Calculated properties

According to DFT (r2SCAN), an O atom (bonded to 2 In and 2 Zn; 3.25 Å from the defect) at an O vacancy (charge 0; the missing O was bonded to 1 In, 1 Ga and 1 Zn; nearest metals Zn at 1.7 Å, Ga at 1.7 Å, In at 2.5 Å, Ga at 2.6 Å and In at 2.9 Å) in amorphous-phase InGaZnO4 (remark: not checked against measurements; a learned potential made the glass; includes a lasting rearrangement of the glass; with the core hole its sign may differ) has an initial-state O 1s binding-energy shift (relative to its element's mean in the defect-free film) of 0.48 eV and an initial-state O 1s binding-energy shift (relative to the same atom without the defect) of -0.02 eV.
According to rev-vdW-DF2, AlH(CH3)Cl* → Al(CH3)Cl* + H* on Al/Sc-terminated Al3Sc(111) (remark: this method missed its lab check; the top lies below the separated reactants or products) has an activation barrier from the adsorbed reactant of -0.02 eV and an energy of the transition state relative to the gas-phase reactant of -1.72 eV.
According to DFT (LDA), wurtzite Zn0.67Mg0.33O with uncompensated vacancies on 2.08% of the O sites (stress-free, one quasi-random Zn32Mg16O47 cell, uniform polarization reversal through the layered hexagonal structure) (remark: not checked against measurements) has a switching barrier of 58.0 meV per formula unit, an energy of the reversed state relative to the start, with the dopants left in place of 0.2 meV per formula unit and a spontaneous polarization (half the charge switched along c) of 85.4 μC/cm².
At the RPBE//rev-vdW-DF2 level, dissociation of adsorbed AlH(CH3) into Al(CH3)* and H* on Al-terminated θ-CuAl2(001) (remark: the surface itself rearranges) shows an activation barrier from the adsorbed reactant of 0.44 eV.
According to rev-vdW-DF2, an ordered monolayer of the aminosilane C16H21NSi (O-H* + R-SiMe2(NMe2) → O-SiMe2R* + HNMe2, R = biphenyl-4-yl) on β-phase Si3N4(0001) (areal densities: OH 6.0 nm⁻², NH 6.0 nm⁻²) (Γ = 2 molecules nm⁻², 1/cell) has a mean number of bonds to the surface of 1 per molecule and a bond length from the molecule's Si to the surface's O of 1.68 Å.
At the RPBE-D3//r²SCAN+rVV10 level, atomic N adsorbed on α-cristobalite SiO2(101) with 4.9 Si-CH3 per nm² (coverage 0.61 per nm²) (remark: not checked against measurements; at best metastable, as a reacted form is lower in r2SCAN+rVV10) shows an adsorption energy (negative if bound) of -0.08 eV and an adsorption energy (against half a free N2 molecule) of 4.97 eV.
According to r²SCAN+rVV10, an inhibitor layer of methanethiol (bound by MeSH + OH* → CH3S* + H2O) on amorphous HfO2 with 6.7 OH per nm² (1.19 nm² cell) (remark: this method missed its lab check on layers' densities and losses; one patch of a glass that a learned potential made) has a reaction energy per added molecule (from 0 to 0.8 per nm²) of 0.06 eV, a reaction energy per added molecule (from 0.8 to 1.7 per nm²) of 0.11 eV, a reaction energy per added molecule (from 1.7 to 2.5 per nm²) of -0.07 eV, a reaction energy per added molecule (from 2.5 to 3.3 per nm²) of 0.30 eV and a reaction energy per added molecule (from 3.3 to 4.2 per nm²) of 0.69 eV.
At the optB88-vdW//rev-vdW-DF2 level, CHNH2 adsorbed on the W(110) surface (remark: the same calculation in rev-vdW-DF2 missed its lab check) shows a formation energy (against CH4(g), NH3(g) and H2(g)) of 0.16 eV.